Compound	Symmetry	Case	Method	Remark	Result
the aqueous cleavage of the Ge-Si bond of GeH(SiH3)2-SiH3 (a cluster model of SiGe) by NH2O⁻	-	3 further explicit waters, etchant at 1 mol/L, an alternative to the lowest path found, direct path with no adduct	ωB97M-V/SMD//B3LYP-D4	this method missed its lab check; ωB97M-V's barriers for Ge and SiGe are far above those from measured etch rates	Gibbs free energy of activation ΔG‡ at 25 °C for the greatest climb from the reactants or any previously reached minimum 137.9 kJ mol⁻¹
bare m-HfO₂(1̄11) surface	-	etch step *OH + *OH → *O + H2O(g) (H2O forming from OH and a neighbouring OH; once the site has reacted with 2 HF), lateral cell area of 1.31 nm²	r2SCAN+rVV10	not checked against measurements; the initial surface may have a lower form; the reference surface relaxed to a lower form	ΔE to the adsorbed final state, prior to desorption 1.22 eV
4H-SiC	P63mc	W on Si's site, 4H polytype, quasi-cubic (k) Si site, charge +1, 1 unpaired electron, no free-carrier scattering, 1e20 defects/cm³	r2SCAN + T-matrix and Boltzmann transport	this method missed its lab check on dopants that give free carriers; the defect's scattering is probably a little low; leaves out scattering by the defect's spin or reorientation; rough, as its electronic state depends on the k-points	mean phonon scattering rate at 2 THz due solely to defect-induced IFC changes 0.33 ns⁻¹; mean phonon scattering rate at 3 THz due solely to defect-induced IFC changes 1.8 ns⁻¹; mean phonon scattering rate at 4 THz due solely to defect-induced IFC changes 6.5 ns⁻¹; mean phonon scattering rate at 6 THz due solely to defect-induced IFC changes 85 ns⁻¹; mean phonon scattering rate at 8 THz due solely to defect-induced IFC changes 120 ns⁻¹; mean phonon scattering rate at 12 THz due solely to defect-induced IFC changes 54 ns⁻¹
wurtzite aluminum nitride	-	Li_Al–Zn_Al, charge -1, spin 1, about Cs symmetry, nucleus: Li with 4 N at 1.92 to 2.23 Å, part of the defect, 2.23 Å from the atom with the most spin	HSE06	-	⁷Li isotropic hyperfine coupling constant -2.17 MHz; axial component b of the ⁷Li hyperfine tensor (A∥ = A_iso + 2b) -1.76 MHz; nuclear quadrupole coupling constant of lithium-7 0.37 MHz; asymmetry parameter η 0.45; local spin population from Voronoi analysis 0.071 electrons; site-projected net spin of p character (PAW sphere) 0.008 electrons
amorphous oxide of In and Zn in the atomic ratio 5:1	-	O atom (bonded to 3 In and 1 Zn; 2.85 Å from the defect) at interstitial H (charge -1; as H on metal; nearest metals In at 1.9 Å, In at 1.9 Å, In at 3.1 Å, In at 3.3 Å and Zn at 3.4 Å)	LAK on r2SCAN geometries	such values missed their lab check; a learned potential made the glass; usually not the lowest form at this charge	¹⁷O QCC (C_Q) -1.65 MHz
initially clean Cu(100) with 7.9 Cl atoms added per nm²	-	recoil ejection of Cl from the surface, PKA: outermost Cl with 4 Cl–Cu bonds to the surface, E_PKA = 3.582 eV, direction: outward normal, cell: 1.01 nm², temperature: 0 K, one trajectory	r2SCAN molecular dynamics	-	strongest attractive force pulling the chlorine atom back towards the surface 1.67 eV/Å; upward shift of the chlorine atom where the force is largest 0.67 Å; polar ejection angle θ as the Cl clears the surface 0 °; lateral kinetic energy of the Cl atom as it clears the surface 0.00 eV; slab kinetic energy at the moment of Cl escape 0.13 eV; largest displacement of any substrate atom when the chlorine atom breaks free of the surface 0.15 Å
nitrogen vacancy near the interface of (11̄00)-oriented GaN with Si₃N₄	-	4.1 Å from interface 2 in a-Si₃N₄, coordinated by 3 Si	HISS	one site in one model; one charge is only metastable; the same calculation in HSE06 missed its lab check	+1/0 trap level above the GaN valence band edge 4.23 eV; +1/-1 trap level above the GaN valence band edge 4.25 eV; 0/-1 trap level above the GaN valence band edge 4.26 eV
the reaction cyclo[CH(O)CH2CH2CHCHCH2CH2CH]* → cyclo[CCH(O)CH2CH2CHCHCH2CH2]* + H* on Rh(100)	-	-	r2SCAN+rVV10//rev-vdW-DF2	the same calculation in rev-vdW-DF2 missed its lab check	transition-state energy relative to the adsorbed reactant 0.07 eV
the aqueous cleavage of the Si-O bond of Si(OH)2-O in the ring Si(OH)2O(SiH2O)3 (a cluster model of SiO2) by HO2⁻ (keeping its O-O bond)	-	3 further explicit waters, etchant at 1 mol/L, associative path	r2SCAN-D4/SMD//B3LYP-D4	this method missed its lab check	Gibbs free energy of activation ΔG‡ at 25 °C for the greatest climb from the reactants or any previously reached minimum 58.9 kJ mol⁻¹; log10 of the reaction rate per bond in 1/s from the Eyring equation at 25 °C with 1 M etchant 2.5
the first transition state in the aqueous cleavage of the W-O bond of WO2(OH)-OWO2OH (a cluster model of WO3) by acetic acid	-	3 further explicit waters, etchant at 1 mol/L, a path on which the metal first binds the new group; at this point: W-O forms	B3LYP-D4/C-PCM	-	imaginary-mode frequency ν_i (magnitude) 32 cm^-1
Ti diffusion along the (101̄3)[12̄10] symmetric tilt grain boundary in hcp Ru	-	-	RPBE	the same calculation in r2SCAN missed its lab check	migration energy of the Ti–vacancy pair on Ru sites along [12̄10] 1.26 eV; migration energy of the Ti–vacancy pair on Ru sites along [303̄2̄] 2.76 eV
Ge(110), with one H on each top Ge atom	-	etch step (*Ge)(*GeH)2GeH + CF2(g) → (*Ge)(*GeH)GeH-CF2-*GeH (CF2 inserting into the Ge-Ge chain bond), 1.36 nm² cell	transition-state theory on HSE06-D3(BJ)//r2SCAN+rVV10	r2SCAN+rVV10 missed its lab check on barriers; a barrierless path may exist	log₁₀ of the barrier-crossing rate (s⁻¹ per free site) from the gas phase at 25 °C and 1 Torr -11.6; log₁₀ of the barrier-crossing rate (s⁻¹ per free site) from the gas phase at 250 °C and 1 Torr -6.0; log₁₀ of the barrier-crossing rate (s⁻¹ per free site) from the gas phase at 600 °C and 1 Torr -2.9; log10 k (k in s⁻¹, reaction from the adsorbed state, 25 °C) -3.4
gas-phase protolysis MoH2Cp2 + (CH3)3CNH2 → MoH((CH3)3CNH)Cp2 + H2	-	-	r2SCAN-D4//ωB97X-D3(BJ)	the same calculation in ωB97M-V missed its lab check on transition metals' reaction enthalpies	298 K reaction enthalpy 63.5 kJ mol⁻¹
cubic Y2O3	Ia-3	Si on Y's site, charge 0, spin 1/2, on the Y site with 6 O at a mean 2.28 Å, about C1 symmetry, nucleus: O with 4 Y at 2.21 to 2.31 Å, 2.31 Å from the atom with the most spin	DD-PBE0 on HSE06 geometries	this charge is never the stable one	¹⁷O hyperfine coupling (A_xx + A_yy + A_zz)/3 -11.0 MHz; ¹⁷O dipolar hyperfine coupling T (A∥ = a_iso + 2T) -1.86 MHz; quadrupolar coupling constant χ of oxygen-17 -0.90 MHz; local spin population from Voronoi analysis 0.041 electrons
ZrSi₂ (zirconium disilicide)	Cmcm	Wᵢ diffusion, lattice parameters ordered b > a > c	PBEsol on r2SCAN geometries	not checked against measurements	migration barrier within the (010) plane 3.05 eV; upper bound on the 3D migration barrier 5.70 eV; solution energy at the highest saddle point, relative to bulk W 5.25 eV
reactant complex of the gas-phase ligand exchange Ni(acac)2 + Si2H6 → NiH(acac) + CH3C(O)CHC(CH3)OSiH2SiH3	-	triplet; acac: acetylacetonate	ωB97X-D3(BJ)	-	silicon–oxygen distance for the bond that the reaction forms 3.02 Å; Si-O Mayer bond order (bond formed by the reaction) 0.00
monoclinic zirconium dioxide	P2₁/c	Tc_Zr, charge -3, spin 1, about C1 symmetry, nucleus: Zr with 7 O at 2.05 to 2.29 Å, 3.19 Å from the atom with the most spin	DD-PBE0 on HSE06 geometries	hardly checked against measurements for such a metal; this charge is never the stable one; the ground state is unsure; the isotropic part lacks core polarization	axial hyperfine parameter b of ⁹¹Zr (defined by A∥ = a + 2b) 0.35 MHz
HfSiO4	I41/amd	P on Si's site next to a vacancy of O, charge 0, spin 1/2, about Cs symmetry, nucleus: O with 1 P at 1.61 Å and 2 Hf at 2.25 to 2.31 Å, 2.25 Å from the atom with the most spin	HSE06	this charge is never the stable one	¹⁷O principal hyperfine coupling constant (smallest in magnitude) 6.96 MHz; intermediate-magnitude principal value of the ¹⁷O hyperfine tensor 7.74 MHz; ¹⁷O principal hyperfine coupling constant (largest in magnitude) 8.85 MHz; core-polarisation term of the isotropic ¹⁷O HFCC -1.51 MHz
ordered Mg₀.₂₅Zn₀.₇₅Se	P4̄3m	Tiᵢ, ordered alloy	r2SCAN with HSE06 band edges	a lower state may be missing; less sure for a partly filled d or f shell; the host's gap may be too narrow	double donor level (2+/1+) above E_v 1.58 eV; double donor level (2+/1+) below E_c 1.06 eV
Ir at the coincidence interface of Cu(111) with bcc Ta(110)	-	one solute atom per 0.78 nm², matched at 14:10 surface cells, rotated by 10.2°, Ta strained by 3.1% and -2.7%	r²SCAN	not checked against measurements; an idealized interface, with no sites tried inside the Ta; the conductor would break within itself first	E_seg^FS (solute on the Ta fracture surface vs. substitutional in bulk Cu, negative if bound) -1.25 eV
amorphous oxide of In and Zn in the atomic ratio 1:5	-	Zn atom (bonded to 4 O; 3.89 Å from the defect) at an O vacancy holding one H (charge +1; as H on metal; the missing O was bonded to 4 Zn; nearest metals Zn at 1.9 Å, Zn at 2.0 Å, Zn at 2.2 Å, Zn at 2.3 Å and Zn at 2.7 Å)	r²SCAN	such values missed their lab check; a learned potential made the glass	QCC C_Q for Zn-67 35.2 MHz; electric field gradient asymmetry parameter 0.31
isolated Lu⁰–Pb⁰ atom pair	-	lowest electronic state found, unrestricted calculation	scalar-relativistic LDA	unlike r2SCAN's	N_α − N_β at R = 2.6 Å 1
reaction Al(CH3CH(CH2)CH3)3* → Al(CH3CH(CH2)CH3)2* + CH3CH(CH2)CH3* on Al-terminated RuAl(100) precovered with 1.9 tmm per nm²	-	1.61 nm² cell, tmm: trimethylenemethane	harmonic transition-state theory on RPBE//rev-vdW-DF2	may be too fast, as any rise to the separated fragments isn't counted; the reactant is unbound in this method, so this means little	decadic logarithm of the forward rate coefficient in s⁻¹ at 200 °C -5.4; decadic logarithm of the forward rate coefficient in s⁻¹ at 300 °C -2.4; decadic logarithm of the forward rate coefficient in s⁻¹ at 400 °C -0.3
clean GaAs(110) surface after uptake of 5.9 F atoms/nm²	-	reaction 1/2 F2(g) → F(surface), lateral cell area of 1.35 nm²	HSE06//r2SCAN+rVV10	r2SCAN+rVV10 missed its lab check on metals; a rebuilt layer, which a real surface needn't reach	average ΔE of reaction over the coverage range from zero to the present coverage -3.46 eV; mean reaction energy between 4.4 nm⁻² and this coverage -3.75 eV
Ru substituting for Ni at the Σ3 (111)[11̄0] symmetric tilt grain boundary in CsCl-type NiAl	-	number of solute atoms per unit GB area = 3.52 nm⁻²	LAK + Landauer transport	the same calculation in r2SCAN missed its lab check on pure metals' clean boundaries; may not be converged	ΔRA relative to the clean boundary 0.219 fΩ m²; specific resistance 0.937 fΩ m²; R̄ 50.3 %; conductance per area from the Landauer formula 0.5364 ×10¹⁵ S/m²
gas-phase reaction ReF₆ + HCl → ReClF₅ + HF	-	-	ωB97M-V//ωB97X-D3(BJ)	this method missed its lab check on transition metals' reaction enthalpies; strong spin-orbit coupling is left out	298 K reaction enthalpy 13.6 kJ mol⁻¹; reaction free energy ΔG at 100 °C and 1 bar 11.2 kJ mol⁻¹; reaction free energy ΔG at 200 °C and 1 bar 10.7 kJ mol⁻¹; reaction free energy ΔG at 300 °C and 1 bar 10.2 kJ mol⁻¹; reaction free energy ΔG at 400 °C and 1 bar 9.8 kJ mol⁻¹
gas-phase reaction TaF₄I + HI → TaF₃I₂ + HF	-	-	CCSD(T)//ωB97X-D3(BJ)	the same calculation in ωB97M-V missed its lab check on transition metals' reaction enthalpies	298 K reaction enthalpy 41.6 kJ mol⁻¹
interface-adjacent H interstitial in the SiO₂/GaN(11̄00) heterostructure	-	0.1 Å into the amorphous SiO2 from interface 1, bonded to 1 O at charge +1, bonded to 1 Si at charge -1, Fermi level at the VBM of GaN, against H2 molecules	HSE06	one site in one model; not checked against measurements	defect formation energy in charge state -1 3.28 eV
GaSb (F-43m) with Si on 6.25% of the Sb sites (1.1×10²¹ cm⁻³)	-	periodic array of neutral dopants, at the undoped r2SCAN+rVV10 lattice, no spin-orbit coupling	r²SCAN	not checked against measurements	p/N_A 1
rhombohedral BTO	-	Pb_Ti	r²SCAN	-	Q_Bader(Pb), q = 0 2.20 e; Q_Bader(Pb), q = -2 1.41 e
InGaZnO4 (R3m) with Tl on 25% of the Zn sites (3.1×10²¹ cm⁻³)	-	crystal with Ga and Zn in separate layers, periodic array of neutral dopants, at the undoped r2SCAN lattice, no spin-orbit coupling	TASK on r2SCAN geometries	not checked against measurements; its carriers are neither clearly free nor bound	mean energy of the majority-spin Tl s level in the conduction band (above the valence band edge) 2.96 eV; bottom of the majority-spin Tl s level in the conduction band (above the valence band edge) 2.23 eV; top of the majority-spin Tl s level in the conduction band (above the valence band edge) 3.24 eV; filling of the majority-spin Tl s level in the conduction band 72 %; share on Tl of the majority-spin Tl s level in the conduction band 38 %
fluorite cerium dioxide	-	Cd_Ce	DD-RSH-CAM	-	zero-phonon line for electron capture in charge state +1 3.49 eV; Franck–Condon relaxation energy on electron trapping by the +1 charge state 1.37 eV; mean energy of the phonons coupled to electron capture by a center of charge +1 98 meV; lower-bound Huang-Rhys factor for capture of an electron by the defect with charge +1 14.1; classical energy barrier to non-radiative electron capture by the defect in charge state +1 0.81 eV; peak photon energy emitted if electron capture by the +1 charge state is radiative 2.11 eV